Simulation summary

[r²SCAN] near-interface Ga dangling bond backed by three As, HfO2 on GaAs(110), GaAs side of interface 2, the lower (110) face of GaAs against HfO2, 0.9 Å in (remark: one site in one model; shallow levels aren't counted): stable charge state q at E_F = E_V (GaAs) = 1 e, q (E_F at GaAs CBM) = 0.00 e